First-principles data

We ran DFT (r2SCAN) on AgCsTe [#63] and found that its formation energy from the elements is -0.7 eV per atom.

When Mn3Sr4O10 [#64] is calculated with r²SCAN+U, the formation energy from the elements is -2.6 eV per atom.